First-principles data

formula; space group; functional; result
LaAg2ZnF8; No. 2; DFT (r2SCAN); "average net Bader charge per Ag atom 1.05 e; average net Bader charge per La atom 2.38 e; average net Bader charge per Zn atom 1.53 e; average net Bader charge per F atom -0.75 e"
Cs2Se5; C2/m; r²SCAN+rVV10; "average net Bader charge per Cs atom 0.79 e; average net Bader charge per Se atom -0.32 e"
Rb2KRuOF5; No. 107; DFT (r2SCAN); "average net Bader charge per Rb atom 0.91 e; average net Bader charge per K atom 0.88 e; average net Bader charge per Ru atom 1.98 e; average net Bader charge per O atom -0.93 e; average net Bader charge per F atom -0.75 e"
La2MgAu4Ge3; P-4m2; DFT (r2SCAN); "average net Bader charge per La atom 1.63 e; average net Bader charge per Mg atom 1.56 e; average net Bader charge per Au atom -1.14 e; average net Bader charge per Ge atom -0.08 e"
cobalt(III) fluoride; No. 140; r²SCAN+U; "average net Bader charge per Co atom 2.05 e; average net Bader charge per F atom -0.68 e"
Ba2CaC6O6N6; No. 148; DFT (r2SCAN); "average net Bader charge per Ba atom 1.67 e; average net Bader charge per Ca atom 1.66 e; average net Bader charge per C atom 1.84 e; average net Bader charge per O atom -1.33 e; average net Bader charge per N atom -1.34 e"
KTaI6; No. 216; r²SCAN+rVV10; "average net Bader charge per K atom 0.89 e; average net Bader charge per Ta atom 1.94 e; average net Bader charge per I atom -0.47 e"
Fe5Pt; No. 123; DFT (r2SCAN); "average net Bader charge per Fe atom 0.17 e; average net Bader charge per Pt atom -0.86 e"
Zr3Cu4; No. 139; DFT (r2SCAN); "average net Bader charge per Zr atom 1.05 e; average net Bader charge per Cu atom -0.72 e"
Ba2ErCu4O8; No. 65; DFT (r2SCAN); "average net Bader charge per Ba atom 1.56 e; average net Bader charge per Er atom 2.21 e; average net Bader charge per Cu atom 1.11 e; average net Bader charge per O atom -1.22 e"
SrSc4Pd5; P4/mmm; DFT (r2SCAN); "average net Bader charge per Sr atom 1.24 e; average net Bader charge per Sc atom 1.60 e; average net Bader charge per Pd atom -1.53 e"
SnAs2O4; P21/c; DFT (r2SCAN); "average net Bader charge per Sn atom 1.46 e; average net Bader charge per As atom 1.78 e; average net Bader charge per O atom -1.25 e"
orthorhombic lanthanum manganite; -; r²SCAN+U; "average net Bader charge per La atom 2.15 e; average net Bader charge per Mn atom 1.79 e; average net Bader charge per O atom -1.31 e"
KAuI6; No. 2; r²SCAN+rVV10; "average net Bader charge per K atom 0.85 e; average net Bader charge per Au atom 0.13 e; average net Bader charge per I atom -0.16 e"
Sr2HfSe4; No. 55; r²SCAN+rVV10; "average net Bader charge per Sr atom 1.50 e; average net Bader charge per Hf atom 2.16 e; average net Bader charge per Se atom -1.29 e"
CoNi3Si2; No. 72; DFT (r2SCAN); "average net Bader charge per Co atom -0.48 e; average net Bader charge per Ni atom -0.18 e; average net Bader charge per Si atom 0.52 e"
lithium barium phosphate; No. 159; DFT (r2SCAN); "average net Bader charge per Li atom 0.90 e; average net Bader charge per Ba atom 1.68 e; average net Bader charge per P atom 3.86 e; average net Bader charge per O atom -1.61 e"
Nb2Ru5Ir; Pbam; DFT (r2SCAN); "average net Bader charge per Nb atom 1.41 e; average net Bader charge per Ru atom -0.38 e; average net Bader charge per Ir atom -0.90 e"
TlBaSrYCu2O7; Pm; r²SCAN+U; "average net Bader charge per Tl atom 1.37 e; average net Bader charge per Ba atom 1.56 e; average net Bader charge per Sr atom 1.61 e; average net Bader charge per Y atom 2.24 e; average net Bader charge per Cu atom 1.10 e; average net Bader charge per O atom -1.28 e"
huntite-type yttrium chromium borate; -; r²SCAN+U; "average net Bader charge per Y atom 2.33 e; average net Bader charge per Cr atom 1.96 e; average net Bader charge per B atom 2.43 e; average net Bader charge per O atom -1.49 e"
Sr2BeO3; No. 64; DFT (r2SCAN); "average net Bader charge per Sr atom 1.55 e; average net Bader charge per Be atom 1.75 e; average net Bader charge per O atom -1.62 e"
SrCaAgZn; No. 38; DFT (r2SCAN); "average net Bader charge per Sr atom 1.27 e; average net Bader charge per Ca atom 1.30 e; average net Bader charge per Ag atom -1.43 e; average net Bader charge per Zn atom -1.14 e"
ScIrSi; No. 189; DFT (r2SCAN); "average net Bader charge per Sc atom 1.61 e; average net Bader charge per Ir atom -1.47 e; average net Bader charge per Si atom -0.15 e"
LaNiRhGa; No. 160; DFT (r2SCAN); "average net Bader charge per La atom 1.45 e; average net Bader charge per Ni atom -0.46 e; average net Bader charge per Rh atom -1.05 e; average net Bader charge per Ga atom 0.06 e"